With r²SCAN ΔSCF on r²SCAN+rVV10 geometries, we obtain for a Fe atom (in C4FeO4; bonded to 4 C, and to O of the surface) of the adsorbed product of the step Fe(CO)5 → Fe(CO)4* + CO on α-Al$_2$O$_3$ (0001) (hydroxylated, bridging OH: 15.3 nm⁻²) (at a coverage of 0.73/nm²) (remark: its lab check passed, but had no case like this; its calibration, in a metal, may not carry over; the product may have lower forms; less sure, as electrons probably drifted into a level that the hole pulls down; less sure for a transition metal in a compound) a Fe 2p3/2 core ionization energy (relative to the vacuum level of the surface with no adsorbate, calibrated using one experimental peak) of 713.56 eV.